Calculated properties

- Ir2ZnGa (P4/mmm), (110) surface, 12.7 Å film: r2SCAN (remark: doubtful) density of electronic states g(E) within roughly 0.2 eV on either side of the Fermi level 0.501 states/eV per atom
- LaAuZn2 (Cmcm), (001) surface, 6.8 Å film: r2SCAN+D3(BJ)-ATM density of electronic states g(E) within roughly 0.2 eV on either side of the Fermi level 0.526 states/eV per atom
- MgPt5Al2 (I4/mmm), (100) surface, 8.0 Å film: r2SCAN density of electronic states g(E) within roughly 0.2 eV on either side of the Fermi level 0.417 states/eV per atom
- Ta3Al2 (P4/mbm), (100) surface, 6.9 Å film: r2SCAN density of electronic states g(E) within roughly 0.2 eV on either side of the Fermi level 0.735 states/eV per atom